We ran r²SCAN on an O atom (bonded to 1 Ga and 2 Zn; 2.71 Å from the defect) at an O vacancy holding two H (charge 0; as two H on metals; the missing O was bonded to 1 In and 3 Zn; nearest metals Zn at 1.9 Å, Zn at 2.1 Å, In at 2.1 Å, Zn at 2.8 Å and Zn at 3.3 Å) in amorphous oxide with a metal composition of In:Ga:Zn = 3:1:1 (remark: such values missed their lab check; a learned potential made the glass; the sign means little, as η is near 1) and found that its quadrupole coupling C_Q of ¹⁷O is 4.29 MHz and its field-gradient asymmetry η is 0.98. We ran ωB97M-V//ωB97X-D3(BJ) on the gas-phase dissociative ionization e⁻ + SiF3(OSiH3) → SiF3 + SiH3O⁺ (rearranged) + 2 e⁻ (remark: not checked against measurements) and found that its thermochemical threshold energy at 0 K is 12.32 eV. We ran r2SCAN on HSE06 geometries on a vacant Zn site in wurtzite zinc oxide (space group P63mc) (charge +1, spin 3/2, about C3v symmetry, nucleus: O with 3 Zn at 2.00 to 2.01 Å, with the most spin, mean of 3 alike) and found that its quadrupole coupling eQVzz/h of ¹⁷O is -6.82 MHz and its net spin on the atom (in its Voronoi cell) is 0.575 electrons. When tetrakis(tert-butoxo)hafnium adsorbed on a full inhibitor layer of trimethoxy(propyl)silane (bound by Si(nPr)(OMe)3 → SiC6H15O3* + ½ H2; 1.9 per nm²) on bare Ru(0001) (1.57 nm² cell) is calculated with transition-state theory on r2SCAN+rVV10 (remark: not checked against measurements; with estimated vibrations), the Arrhenius activation energy of molecular desorption (250 °C) is 0.90 eV, the log10 of the prefactor of molecular desorption in s⁻¹ (250 °C) is 20.8, the log10 of the rate constant of molecular desorption in s⁻¹ (150 °C) is 10.1 and the log10 of the rate constant of molecular desorption in s⁻¹ (250 °C) is 12.1. When a freestanding (010)-oriented ZrO2 thin film 12 cation layers thick, cut from the ferroelectric orthorhombic Pca2_1 phase (bulk P ∥ c, clean slab) is calculated with one-shot HSE06 on r2SCAN+rVV10 orbitals and geometries (remark: not checked against measurements), the surface energy (mean of both faces) is 1.75 J/m², the energy relative to the bulk monoclinic (P21/c) phase is 306.2 meV per cation and the energy of the crystal that it was cut from relative to the bulk monoclinic (P21/c) phase is 62.4 meV per cation. When Sc substituting for Ga at the (111) coherent twin boundary in GaP (gallium phosphide) (space group F-43m) (rotation-type twin, total supercell charge 0) is calculated with r2SCAN (VASP), the Bader charge of Sc (on the site nearest the fault plane) is 1.7 e, the shortest Sc-P distance (on the site nearest the fault plane) is 2.518 Å, the displacement of Sc off its site (on the site nearest the fault plane) is 0.02 Å, the Bader charge of Sc (far from the fault) is 1.7 e, the shortest Sc-P distance (far from the fault) is 2.515 Å and the displacement of Sc off its site (far from the fault) is 0.01 Å. When gaseous Al(CF3)3 (name: tris(trifluoromethyl)aluminium) is calculated with B2GP-PLYP-D3(BJ)//ωB97X-D3(BJ) (remark: not checked against measurements), the adiabatic ionization energy (the cation is in loosely held pieces) is 7.80 eV, the vertical electron affinity is 1.33 eV, the adiabatic electron affinity is 2.34 eV and the anion vertical detachment energy is 3.41 eV. We ran transition-state theory on optB88-vdW//r2SCAN+rVV10 on the reaction Hf(NO3)4 → HfN4O12* (with its ring open) at a full inhibitor layer of butanethiol (bound by BuSH → C4H9S* + ½ H2; 6.1 per nm²), less one molecule per cell, on bare Cu(111) (1.48 nm² cell, gas at 10 Pa) (remark: not checked against measurements; from a constrained structure, not a true saddle; the inhibitors move aside, over an unknown barrier; the top may be a constrained point on the way into the layer; with estimated vibrations) and found that its log10 of the reverse rate constant in s⁻¹ (250 °C) is -5.0 and its log10 of the reaction probability per collision (250 °C) is -15.2. We ran PBEsol ΔSCF on r2SCAN+rVV10 geometries on a surface O atom (bonded to 2 Al, and to Si of the adsorbate; 0.4 Å above the adsorbate-free surface's top heavy atom) beside reacted SiHMe3 (split into C2H7Si (on Al and O) and CH3 (on Al)) on bare α-Al2O3 (0001) substrate (0.73 nm⁻² coverage) (remark: its lab check passed, but had no case like this; other products may be lower) and found that its core-level O 1s binding energy (from the vacuum level of the adsorbate-free surface, calibrated to one measured line) is 536.85 eV and its core-level O 1s binding-energy shift (relative to the substrate's own line) is 1.39 eV. We ran r²SCAN on one added water molecule (whole or as two hydroxyls) in amorphous In-Ga oxide (In:Ga = 2:1) (at a site beside a void where it rests at charge 0 as two hydroxyls, with O bonded to In at 2.12 Å, In at 2.27 Å, In at 2.50 Å, and O bonded to Ga at 1.99 Å, In at 2.12 Å) (remark: a learned potential made the glass; not checked against measurements, and a related check on crystals missed; one site in one model) and found that its energy as two hydroxyls less that as the whole molecule is -0.46 eV. When an O vacancy near the interface of amorphous Al2O3 on amorphous InGa3Zn2O8 (1.9 Å into the amorphous Al2O3 from interface 2, at a site bonded to 2 Al) is calculated with HSE (remark: one site in one model), the net spin moment (charge state +1) is 1 μB, the shortest distance across the vacancy, Al-Al (charge state +1) is 4.07 Å and the largest Hirshfeld spin of one atom, on Al (charge state +1) is 0.50 μB. When the reaction CH3CCHC(CH3)O* → CH3CCHCCH3* + O* on Co/Si-terminated CoSi(100) is calculated with r2SCAN+rVV10//rev-vdW-DF2 (remark: the same calculation in rev-vdW-DF2 missed its lab check; the energy of spin polarization is rev-vdW-DF2's; the slab's lower magnetic state isn't used), the activation barrier from the adsorbed reactant is 0.60 eV.